Calculated properties

## In0.3125Al0.375Ga0.3125As/In0.25Ga0.75As0.8125P0.1875 on GaAs(001)
HSE06 + SOC results
CBO (In0.25Ga0.75As0.8125P0.1875 − In0.3125Al0.375Ga0.3125As): -0.191 eV
VBO (In0.3125Al0.375Ga0.3125As − In0.25Ga0.75As0.8125P0.1875): -0.0891 eV
computed band gap of In0.3125Al0.375Ga0.3125As: 1.45 eV
computed band gap of In0.25Ga0.75As0.8125P0.1875: 1.17 eV